According to a fit to the RPA's screening (on r2SCAN's bands), Bi2O3 (bismuth sesquioxide) [#152] has a range-separation parameter μ of 1.23 Å⁻¹.
At the a fit to the RPA's screening (on r2SCAN's bands) level, AlPO4 [I-4] shows a range-separation parameter μ of 1.36 Å⁻¹.